[r2SCAN+rVV10] polar orthorhombic (Pca21) ZrO2 with Er on 6.25% of the cation sites and compensating vacancies on 1.56% of the O sites, (001) film at +2% biaxial strain, one quasi-random Zr30Er2O63 cell: average Born effective charge of Er = 3.92 e, average Born effective charge of Zr = 5.34 e, average Born effective charge of O = -2.67 e